Calculated properties

With HSE06, we obtain for monoclinic Ga₂In₂S₃Se₃ in C2 (remark: doubtful) a calculated bandgap energy of 0.62 eV.